DFT results

With r2SCAN with HSE06 band edges, we obtain for a film of crystalline WZrC2 on a-HfO2, with 4.5 O/nm² at the interface (remark: a learned potential made the glass; doubtful) a hole barrier of 4.048 eV.